Computed values

Compound  Method  Remark  Calculated band gap [eV]  measured
orthorhombic NdGaO₃  HSE06 on r²SCAN+rVV10 geometries  4f levels left out  5.69  band gap 3.8 eV (single crystal)